First-principles data

With r2SCAN+rVV10, we obtain for polar orthorhombic (Pca21) Hf0.5Zr0.5O2 with Ga on 6.25% of the cation sites and compensating vacancies on 1.56% of the O sites (clamped to the polar phase's (001) plane at -1% biaxial strain, in its own lowest orientation, one quasi-random Hf15Zr15Ga2O63 cell) a CN_eff(O) of 3.4 and an average bond length lav of O of 2.116 Å.
Calculations on Ru(acac)2(CO) adsorbed on Al-terminated RuAl(100) (acac: acetylacetonate) with optB88-vdW//rev-vdW-DF2 (remark: the same calculation in rev-vdW-DF2 missed its lab check; some starts fell apart, so it may be short-lived) yield a reaction energy to form it from solid ruthenium and gaseous CH₄, H₂O and H₂ of 6.62 eV.
With PBEsol on r2SCAN+rVV10 geometries, we obtain for a freestanding (001)-oriented HfO₂ thin film 6 cation layers thick, cut from the ferroelectric orthorhombic Pca2_1 phase (polar direction [001], HCl taken up on top and bottom (1 each per 26 Å² cell), faces identified by the polarization of the freshly cut slab) (remark: not checked against measurements; the film left that phase as it relaxed, and what it became depends on the search; sensitive to the arrangement of H) a vacuum level step across the film (positive-polarization side minus negative-polarization side) of 0.55 eV.
Calculations on the reaction Al-O + H2O → Al-OH + H-O of one molecule with one Al-O bond in a-Al₂O₃ (breaking one 1.72 Å bond, chosen for its low saddle-point energy, between an attacked Al with 4 O ligands and a leaving O linking 3 Al at 127° and 148° to the bond) with transition-state theory on r2SCAN+rVV10 (remark: not checked against measurements; a learned potential made the glass; other bonds change too; may be several orders of magnitude too high; the search is unsure in glasses with a metal; the attacked bond doesn't fully break; includes a lasting rearrangement of the glass; a higher saddle may lie on the way; no tunnelling or back reaction) yield a log10 of the reaction rate per bond in s⁻¹ at 25 °C, in equilibrium with the gas at 1 bar of 5.6.